Calculated properties

crystal	system	functional	remark	reaction energy for dissociation of the molecule into two hydroxyls [eV]
one excess H2O in molecular or dissociated (2 OH) form in a-InGaZnO$_{4}$ with its density lowered to 4.75 g/cm³	at a site beside a void where it rests at charge 0 as two hydroxyls, with O bonded to Zn at 2.03 Å, Zn at 2.07 Å, In at 2.20 Å, and O bonded to Zn at 1.95 Å, In at 2.19 Å	hybrid DFT (HSE06)	a learned potential made the glass; not checked against measurements, and a related check on crystals missed; one site in one model; includes a lasting rearrangement of the glass	-0.26